Simulation summary

## MoSi2-type AlAu2 (I4/mmm)
DFT (PBE) results
E_f: -0.3 eV/atom
experiment: AlAu2 (γ): formation enthalpy -104.7 kJ/mol

## monoclinic Zr3TiPt4Si4 (Pm)
PET-MAD-S 1.6 (machine-learned potential) results
E_f: -1.2 eV/atom

## BaPbZr2O6 (Amm2)
DFT (PBEsol) results
E_f: -3.0 eV/atom

## Sc2GaN3 (P-3m1)
DFT-LDA results
remark: doubtful: it includes the strain energy of another functional's geometry
E_f: -1.9 eV/atom